Simulation summary

We ran HSE12 on Ga4Bi2AsSb (P3m1) and found that its calculated band gap is 0.00 eV.

We ran r2SCAN+SOC on Zn8PdPt (P4/m) and found that its volume is 13.9 Å³ per atom.

When Zn4SSe2Te (P4/mmm) is calculated with BEEF-vdW, the calculated band gap is 0.00 eV.

When CsYRuH6 (F-43m) is calculated with revTPSS, the formation energy is -0.15 eV per atom.

We ran vdW-DF2 on Sr2Ag3In (Cm) and found that its formation energy is -0.44 eV per atom.

When Cs2PtF2Br2 (Pmm2) is calculated with r2SCAN meta-GGA, the static dielectric constant is 5.6.

We ran SCAN+rVV10 on GeTe2 (I4/mmm) (remark: doubtful) and found that its density of states within about 0.2 eV of the Fermi level is 0.398 states/eV per atom.

We ran SCAN on Li3Tl (Fm-3m) (-0.5% (111) biaxial strain) and found that its density of states within about 0.2 eV of the Fermi level is 0.359 states/eV per atom, its mean Fermi velocity is 9.094 10⁵ m/s, its energy relative to the unstrained cell is 0.233 meV/atom and its mean in-plane stress, positive in tension is -0.347 GPa.

We ran HISS on Ga4AlAs3Sb2 (R3m) and found that its electron effective mass is 0.08 electron masses.

When Li2CdI4 (C2/m) is calculated with HSE06 hybrid DFT, the formation energy is -1.12 eV per atom.

When InVSe2 (P-6m2) is calculated with PBEsol+DMFT, the largest lasting moment of a d shell in the paramagnet is 0.374 μB, the largest instantaneous moment of a d shell is 1.908 μB and the mass enhancement of the quasiparticles is 1.335.

When YHfSb (I4/mmm) is calculated with HSE06 hybrid DFT, the volume is 24.9 Å³ per atom.

We ran r2SCAN+rVV10 on ordered Al2Se2.5S0.5 (P1) and found that its electron effective mass is 0.25 electron masses.

We ran r2SCAN meta-GGA on A15 Nb3Pt (Pm-3n) and found that its Poisson's ratio (Hill average) is 0.317, its longitudinal speed of sound in a polycrystal is 5.451 km/s, its transverse speed of sound in a polycrystal is 2.821 km/s and its elastic Debye temperature is 363.9 K.

We ran DFT-LDA on Ba2TlNbO6 (I4/m) and found that its volume is 14.5 Å³ per atom.

We ran DFT (PBEsol) on BiCuSeO (P4/nmm) and found that its lattice constant a is 3.896 Å, its lattice constant c is 8.887 Å, its density is 9.049 g/cm³, its mean distance to the nearest neighbour is 2.402 Å, its shortest distance from O to its first shell of neighbours is 2.322 Å and its longest distance from O to its first shell of neighbours is 2.322 Å. Experimentally, it has a = 3.926, c = 8.925 Å (tetragonal layered, XRD refinement) and a density of 8.9 g/cm³ (298 K, theoretical density from unit cell).

We ran MACE-MPA-0+D3(BJ) (machine-learned potential) on Tl2Ga2S3Te (P3m1) (P = 1 GPa) (remark: without LO-TO splitting) and found that its highest zone-center phonon is 278 cm⁻¹.

When Cs3SO4F (P-43m) is calculated with mBJ (remark: doubtful), the hole mass (harmonic mean over directions) is 4.445 m_e.

We ran r2SCAN+D3(BJ) on BiSbSeTe2 (P2/m) and found that its density is 6.905 g/cm³, its mean distance to the nearest neighbour is 2.999 Å, its lattice constant a is 7.371 Å, its lattice constant b is 4.246 Å, its lattice constant c is 10.51 Å and its β of the conventional cell is 103.6 °.

When Pd5Al3 (Cmmm) is calculated with MS1 (remark: doubtful: it includes the strain energy of another functional's geometry), the formation energy is -0.90 eV per atom.

We ran DFT (PBEsol) on LaAgSeTe (R-3m) (remark: without LO-TO splitting) and found that its highest zone-center phonon is 177 cm⁻¹.

We ran DFT (PBEsol) on ScInCu2O4 (P-3m1) (SL with (m, n) = (1, 1)) and found that its density is 5.546 g/cm³, its mean distance to the nearest neighbour is 1.900 Å, its lattice constant a is 3.256 Å, its lattice constant c is 11.44 Å, its mean distance from Sc to its 6 nearest neighbours is 2.125 Å and its mean distance from In to its 6 nearest neighbours is 2.173 Å.

When Na2Ba2BiSb (P-4m2) is calculated with DFT (PBEsol), the calculated band gap is 0.94 eV.

When Ag2ZnAsS4 (I-42m) is calculated with WC (remark: doubtful: it includes the strain energy of another functional's geometry), the formation energy is -0.15 eV per atom.

When W2Ta2S7Se (P3m1) is calculated with r2SCAN+D3(BJ), the volume is 19.0 Å³ per atom.

When Li2AgCu2 (I4/mmm) is calculated with vdW-DF-cx (remark: doubtful: it includes the strain energy of another functional's geometry), the energy of mixing from Ag3Cu2 and Li3Cu2 in the I4/mmm structure is -68.76 meV/atom.

We ran SCAN+rVV10 on Hf2InN2 (P2/m) and found that its formation energy is -1.29 eV per atom.

When alpha-Bi2O3 (P21/c) (at 10 GPa) is calculated with r2SCAN meta-GGA, the static dielectric constant is 30.9. In the lab, Bi2O3 (P21/c) at ambient pressure shows a static permittivity of 18.2 (298 K, at 2 MHz).

When BeCdGe2As4 (I-4) (under uniaxial strain of +2% in the [001] direction, other dimensions fixed) is calculated with PET-OMat-S (machine-learned potential), the lowest optical phonon at the zone centre (negative if imaginary) is 65.78 cm⁻¹.

We ran SCAN+rVV10 on SbSeI (P63mc) and found that its electron effective mass is 1.70 electron masses.

We ran r2SCAN+D4 on Na6Ga2As3P (Cm) (remark: doubtful) and found that its hole mass (harmonic mean over directions) is 0.909 m_e.

When AuC2N3 (Cmcm) (+2.4% (001) biaxial strain) is calculated with r2SCAN+D3(BJ) (remark: without LO-TO splitting), the highest zone-center phonon is 2432 cm⁻¹.